{"formula": "NiAs-type NiBi", "sg": "P63/mmc", "case": "+1.6% biaxial strain in the (11-20) plane", "xc": "PBEsol", "density of states within about 0.2 eV of the Fermi energy [states/eV per atom]": 0.637, "energy relative to the unstrained structure [meV per atom]": 4.024, "average in-plane stress (σxx + σyy)/2 (tensile > 0) [GPa]": 2.171}
{"formula": "ZnSiAsSb", "sg": "#160", "case": "-1% biaxial strain in the (0001) plane", "xc": "PBE", "εzz (z normal to the (0001) plane) [%]": 0.609}
{"formula": "Si₂CN₄", "sg": "#41", "case": "+2.4% biaxial strain in the (001) plane", "xc": "GFN1-xTB (tight binding)", "volume per atom [Å3/atom]": 15}
{"formula": "HfSnSe4", "sg": "Imma", "case": "on the lattice of HfSnS4", "xc": "PET-OMAD-S (machine-learned potential)", "wavenumber of the lowest-lying optical phonon at the Brillouin zone centre (negative if imaginary) [cm⁻¹]": 26.88}
{"formula": "Ag₅PdSn₂", "sg": "#25", "xc": "MACE-MPA-0 (machine-learned potential)", "remark": "without LO-TO splitting", "maximum zone-center phonon frequency (no LO-TO splitting) [cm⁻¹]": 139}
{"formula": "Pb₂HfTiO₆", "sg": "#25", "xc": "PBE", "volume per atom [Å3/atom]": 14}
{"formula": "magnesium ferrite", "sg": "#141", "case": "-2.4% uniaxial strain along [100], other dimensions held", "measured": "MgFe2O4 (spinel, Fd-3m): ordered moment 2.48 μB (for Fe, Fe3+ on octahedral B site, 14 mol% Mg on A sites, neutron diffraction)", "xc": "PBEsol", "maximum site-projected spin moment [μ_B]": 3.676, "uniaxial stress (tension positive) [GPa]": -5.561}
{"formula": "YFe₂Al₃", "sg": "#191", "xc": "PBE", "volume per atom [Å3/atom]": 16}